Task: estimate the GGA-PBEsol result for a (001)-oriented rutile vanadium(IV) oxide surface [P4$_2$/mnm] (film thickness 4.2 Å).
Answer: electron work function 4.8 eV
In experiments on VO2 (P21/c), the work function is 4.81 eV.

Task: estimate the GGA-PBE result for the (100) surface of Mo3B2 [P4/mbm] (9.0 Å film).
Answer: electron work function 4.4 eV

Task: estimate the BLYP result for a (010)-oriented Ni$_2$GeSi surface [Pmc2$_1$] (film thickness 5.6 Å).
Answer: electron work function 3.9 eV

Task: estimate the GGA-PBE result for a (100) slab of IrRh$_5$ (thickness ≈ 13 Å, indexed as {111} in the underlying cubic cell).
Answer: electron work function 5.1 eV

Task: estimate the GGA-PBE result for a (10-10) film of InP (about 10 Å thick).
Answer: electron work function 5.3 eV

Q: What does GGA-PBEsol give for a (11-20)-oriented CoCu surface [P-6m2] (film thickness 4.9 Å)?
A: The electron work function is 4.5 eV.

Q: What does GGA-PBEsol give for a (110)-oriented PtNiZn$_2$ surface [Pmmm] (film thickness 8.6 Å)?
A: The electron work function is 5.0 eV.

Task: estimate the GGA-PBEsol result for a (111) slab of Fe$_3$Ni (thickness t ≈ 8 Å).
Answer: electron work function 5.1 eV

Task: estimate the GGA-PBEsol result for a (110)-oriented YPdGe surface [F-43m] (film thickness 6.8 Å).
Answer: electron work function 3.6 eV

Q: What does PBE+D3(BJ) give for a sheet of Nb2WMoS8 [Cm] (2 layers)?
A: The electron work function is 6.0 eV.

Q: What does r2SCAN meta-GGA give for a (010)-oriented WMo surface [Cmmm] (film thickness 9.0 Å)?
A: The electron work function is 4.8 eV.

Q: What does GGA-PBEsol give for a (001)-oriented MoSi2-type AlAu$_2$ surface (film thickness 13.1 Å)?
A: The electron work function is 4.9 eV.

Q: What does vdW-DF2 give for a (10-10) film of AuZnGa (about 12 Å thick (on the ordered crystal's own axes))?
A: The electron work function is 4.5 eV.

Task: estimate the GGA-PBEsol result for a (11-20)-oriented MnFeNi surface [P3m1] (film thickness 4.9 Å) (remark: doubtful).
Answer: electron work function 4.6 eV

Q: What does HSE06 hybrid DFT give for Sb substituting for S in a sheet of HfS2 (7.14% Sb)?
A: The electron work function is 5.7 eV.

Q: What does GGA-PBEsol give for the (111) surface of CrAu3 [Pm-3m] (9.3 Å film)?
A: The electron work function is 5.1 eV.

Q: What does r2SCAN meta-GGA give for a (110)-oriented MnNiAlSi surface [F-43m] (film thickness 4.0 Å)?
A: The electron work function is 4.6 eV.

Q: What does r2SCAN meta-GGA give for a (110)-oriented Ti$_2$Ag surface [I4/mmm] (film thickness 16.1 Å)?
A: The electron work function is 3.8 eV.

Q: What does GGA-PBE give for the (001) surface of ferrite (elemental iron) (film thickness 7.1 Å)?
A: The electron work function is 3.8 eV.
As measured, it has a work function of 4.4 eV ((001) face, approximate value).

Q: What does GGA-PBE give for a (11-20)-oriented ScNbCo$_2$Sb$_2$ surface [R3m] (film thickness 6.3 Å)?
A: The electron work function is 4.0 eV.

Task: estimate the DFT-LDA result for a (11-20)-oriented Co$_2$Pd surface [P-3m1] (film thickness 6.6 Å).
Answer: electron work function 4.6 eV

Task: estimate the GGA-PBEsol result for the (11-20) surface of PbSiGe2 [R3m] (8.3 Å film).
Answer: electron work function 4.6 eV

Task: estimate the r²SCAN+SOC result for a (11-20)-oriented SrAlGe surface [P-6m2] (film thickness 12.9 Å).
Answer: electron work function 3.7 eV

Q: What does DFT-LDA give for the (010) surface of PdNiGeSi [Pmn21] (5.5 Å film)?
A: The electron work function is 5.0 eV.